Formula; Space group; Functional; Magnetic moment per atom [μB/atom]
YVB4; Cmmm; r2SCAN meta-GGA; 0.00
AuOCl (gold oxychloride); R-3, no. 148; GGA-PBE; 0.00
ThOs3B2 (thorium osmium boride); P6/mmm, no. 191; r2SCAN meta-GGA; 0.00
KMnAlH7 (potassium manganese aluminum hydride); Cmme, no. 67; GGA-PBE; 0.00
NaSnAs (sodium tin arsenide); P6_3mc, no. 186; r2SCAN meta-GGA; 0.00
Sr2CoO3F; Aea2, no. 41; r2SCAN meta-GGA; 0.00
AcZn2GeSi; I4mm, no. 107; r2SCAN+rVV10; 0.00
Sr2LaInS4; P4/nmm; r2SCAN meta-GGA; 0.00
LuU2SbO4; P4/mmm; r2SCAN meta-GGA; 0.00
TiOsP; Ima2; GGA-PBE; 0.00
Ta3NbB4S2; P3m1, no. 156; r2SCAN+rVV10; 0.00
CoAsTe; Pmn2_1, no. 31; r2SCAN meta-GGA; 0.00
SrGaGe (strontium gallium germanide); P-6m2, no. 187; r2SCAN meta-GGA; 0.00
NiP; Cmc21; GGA-PBE; 0.00
PtS2 (platinum disulfide); Fd-3m, no. 227; r2SCAN+rVV10; 0.00
K3SeS2; P-62m, no. 189; r2SCAN+rVV10; 0.00